Computed values

Q: What does r2SCAN on HSE06 geometries give for a Co substitutional on Si in 3C-SiC [F$\bar{4}$3m] (3C polytype, charge 0, spin 1/2, about Cs symmetry, nucleus: C with 3 Si at 1.85 to 1.86 Å and 1 Co at 1.94 Å, 1.94 Å from the atom with the most spin) (remark: in a test radical the isotropic part was over 25% off the all-electron value)?
A: The isotropic HFCC for ¹³C is 33.8 MHz and the ¹³C anisotropic hyperfine parameter b (A∥ = a + 2b) is 15.0 MHz.

Q: What does r2SCAN on HSE06 geometries give for Au on C's site in C [Fd-3m] (charge +1, spin 1, about C3v symmetry, nucleus: C with 3 C at 1.50 Å and 1 Au at 1.90 Å, 1.9 Å from the atom with the most spin) (remark: in a test radical the isotropic part was over 25% off the all-electron value)?
A: The isotropic HFCC for ¹³C is -3.55 MHz and the ¹³C anisotropic hyperfine parameter b (A∥ = a + 2b) is -1.19 MHz.